At the DFT-r2SCAN level, FePd6Sb (P4/mmm) shows a net spin moment of 0.59 Bohr magnetons per atom.